First-principles data

1. tetragonal Li2GaBSe4 (I-4): DFT-PBEsol cell volume per atom 20.3 Å³ per atom